First-principles data

| compound | case | theory | remark | result |
|---|---|---|---|---|
| α-Al2O3 (0001) (hydroxylated, bridging OH: 15.3 nm⁻²) | surface O atom (bonded to H and Al, and to Ti of the adsorbate; donating 2 H bonds to O; 0.2 Å above the adsorbate-free surface's top heavy atom) beside intact adsorbed TiF4, at a coverage of 0.73/nm² | HSE06 ΔSCF on r²SCAN+rVV10 geometries | its lab check passed, but had no case like this | O 1s core-level binding energy (CLBE, from the surface's pre-adsorption vacuum level, aligned to one measured peak) 536.59 eV; O 1s binding energy shift relative to the substrate peak 2.43 eV |
| amorphous HfO2 with 6.7 OH per nm² | O atom (bonded to H and C; donating an H bond to O) of intact adsorbed HCOOH, coverage 0.84 per nm² | r²SCAN ΔSCF on r²SCAN+rVV10 geometries | its lab check passed, but had no case like this; one small patch, and a learned potential made the glass; at best metastable, as a reacted form is lower | O 1s core-level binding energy (CLBE, from the surface's pre-adsorption vacuum level, aligned to one measured peak) 538.31 eV; O 1s binding energy shift relative to the substrate peak 3.96 eV; O 1s CLS in the initial-state approximation, relative to the substrate peak 2.50 eV; final-state contribution to the O 1s core-level shift relative to the substrate peak 1.46 eV |
| (101)-oriented α-cristobalite SiO2 with a single-silanol surface concentration of 4.9 × 10¹⁴ cm⁻² | O atom (in C2F3O2; bonded to C, and to Si of the surface) of the adsorbed product of the step OH* + CF3COOH → O2CCF3* + H2O, at a coverage of 0.61/nm² | HSE06 ΔSCF on r²SCAN+rVV10 geometries | its lab check passed, but had no case like this; the product may have lower forms | O 1s core-level binding energy (CLBE, from the surface's pre-adsorption vacuum level, aligned to one measured peak) 539.57 eV; O 1s binding energy shift relative to the substrate peak 1.61 eV |